Computed values

According to r2SCAN+D3(BJ), SnSi₂ [I4₁/amd, no. 141] (remark: doubtful) has a density of states N(E) averaged over approximately EF ± 0.2 eV of 0.296 states/eV per atom. According to r2SCAN meta-GGA, NiCo₄Fe [P3m1, no. 156] (-0.5% biaxial strain in the (0001) plane) has a density of states N(E) averaged over approximately EF ± 0.2 eV of 0.639 states/eV per atom, a DOS spin polarization near EF of -60.28 % and a largest atomic spin magnetic moment of 2.691 Bohr magnetons. At the r2SCAN+rVV10 level, 1T-PtSe₂ shows a density of states N(E) averaged over approximately EF ± 0.2 eV of 0.173 states/eV per atom. At the DFT (PBEsol) level, infinite-layer CuCaO₂ (-4.5% biaxial strain in the (100) plane, other dimensions held) shows a density of states N(E) averaged over approximately EF ± 0.2 eV of 0.168 states/eV per atom, a ⟨vF⟩ of 6.822 10⁵ m/s, an energy relative to the unstrained structure of 52.08 meV/atom and an average in-plane stress (tensile positive) of -17.73 GPa. At the DFT (PBEsol) level, β-Nb₂N (+1.2% biaxial strain in the (0001) plane) shows a density of states N(E) averaged over approximately EF ± 0.2 eV of 0.399 states/eV per atom, an energy relative to the unstrained structure of 5.518 meV/atom and an average in-plane stress (tensile positive) of 5.166 GPa. At the DFT (PBE) level, CoNiAl [Cm] (-2% biaxial strain in the (001) plane) shows a density of states N(E) averaged over approximately EF ± 0.2 eV of 0.945 states/eV per atom, a DOS spin polarization near EF of -35.08 %, a largest atomic spin magnetic moment of 0.691 Bohr magnetons, an energy relative to the unstrained structure of 7.845 meV/atom and an average in-plane stress (tensile positive) of -5.100 GPa. At the RPBE level, Ag₂Pt₃Ru₅ [Cmmm, no. 65] shows a density of states N(E) averaged over approximately EF ± 0.2 eV of 1.449 states/eV per atom, a DOS spin polarization near EF of -0.83 % and a largest atomic spin magnetic moment of 0.420 Bohr magnetons. At the DFT (PBE) level, CdI2-type TiTe₂ shows a density of states N(E) averaged over approximately EF ± 0.2 eV of 0.487 states/eV per atom, a ⟨vF⟩ of 4.044 10⁵ m/s, a Drude plasma energy ħω_p averaged over directions of 2.981 eV, an in-plane Drude plasma frequency of 3.422 eV, a direction-averaged resistivity scaling figure of merit (ρ0λ) of 25.00 10⁻¹⁶ Ω m² and an in-plane ρ0 × λ (⊥ c) of 19.05 10⁻¹⁶ Ω m².